{"compound": "AlGeRu₂", "space_group": "No. 51", "method": "r²SCAN", "CIELAB lightness L*": 66, "CIELAB a* (+ red, − green)": -4, "color parameter b*": -10, "C*": 11}
{"compound": "SrPd4Ag", "space_group": "F-43m", "method": "r²SCAN", "CIELAB lightness L*": 79, "CIELAB a* (+ red, − green)": -2, "color parameter b*": 4, "C*": 5}